Computed values

Task: estimate the HSE06 result for monoclinic calcium plutonium oxide CaPu4O12 (space group C2/m).
Answer: calculated least direct gap 2.11 eV

Q: What does r2SCAN give for TlPHS3 (space group C2/m)?
A: The mean Bader basin volume (Tl) is 31.6 Å³, the mean Bader basin volume (P) is 10.8 Å³, the mean Bader basin volume (H) is 3.8 Å³ and the mean Bader basin volume (S) is 29.3 Å³.

Q: What does r2SCAN give for LaNiRh2Ga4 (space group R-3m)?
A: The colour CIELAB (L*) is 75, the colour CIELAB (a*) is 1, the colour CIELAB (b*) is 3 and the colour CIELAB (C*) is 3.

Q: What does r2SCAN give for trigonal sodium palladium aluminum fluoride NaPdAlF6 (space group P-31c)?
A: The calculated band gap is 2.4 eV.

Q: What does r2SCAN give for orthorhombic europium americium zirconium oxide EuAmZr2O7 (space group Imma)?
A: The volume is 14 Å³/atom.

Task: estimate the r2SCAN+rVV10 result for triclinic C14H14Cl4O (space group P-1).
Answer: hole mass (at 4° from c) 5.1 m_e and hole mass (at 3° from the normal to the bc plane) 27 m_e

Task: estimate the r2SCAN+rVV10 result for rhombohedral magnesium tin telluride MgSnTe2 (space group R-3m).
Answer: mean Bader charge (Mg) 1.62 e, mean Bader charge (Sn) 0.76 e and mean Bader charge (Te) -1.19 e

Q: What does r2SCAN give for monoclinic platinum boride Pt5B (space group P2_1/c)?
A: The electrons per atom (filled shells, Pt 5d) is 9.0, the band centre from the Fermi level (filled shells, Pt 5d) is -3.27 eV, the electrons per atom (filled shells, B 2p) is 2.4 and the band centre from the Fermi level (filled shells, B 2p) is -6.01 eV.

Task: estimate the r2SCAN result for Ta2VW3 (space group P4/mmm).
Answer: resistivity times mean free path along worst axis 8.92 ×10⁻¹⁶ Ω m²

Task: estimate the r2SCAN result for cubic intermetallic Sc2Pd (space group Fd-3m).
Answer: interband ε2 (0.5 eV) 68, interband ε2 (0.75 eV) 44, interband ε2 (1 eV) 38, interband ε2 (1.25 eV) 25, interband ε2 (1.5 eV) 22 and interband ε2 (2 eV) 19

Q: What does r2SCAN+rVV10 give for triclinic C10H10OS (space group P-1)?
A: The nearest neighbours (C–H) is 1.07 Å, the nearest neighbours (C–C) is 1.21 Å, the nearest neighbours (C–O) is 1.36 Å and the nearest neighbours (C–S) is 1.77 Å.

Task: estimate the r2SCAN result for orthorhombic intermetallic Mg9Ag11In4 (space group Cmmm).
Answer: plasma frequency 4.96 eV, rms Fermi velocity 8.26 ×10⁵ m/s, resistivity times mean free path 17.7 ×10⁻¹⁶ Ω m², lowest plasma frequency 4.56 eV, highest plasma frequency 5.41 eV and resistivity times mean free path along best axis 14.9 ×10⁻¹⁶ Ω m²